Pd2SbTe3 (P-3), Bi substituting for Sb, 1 in 6; PBEsol; DOS within ~0.4 eV of EF: 0.461 states/eV per atom
tetragonal YZr2Ga9 (P4/mmm), Ta_Zr center, 1 out of 4; LDA; DOS within ~0.4 eV of EF: 0.394 states/eV per atom
tetragonal TiNH (P4/nmm); PBEsol; DOS within ~0.4 eV of EF: 0.254 states/eV per atom
hexagonal CaZr3N4 (P6_3/mmc), Hf_Zr center (site 2 of 2), 1 out of 18; OFR2; DOS within ~0.4 eV of EF: 0.252 states/eV per atom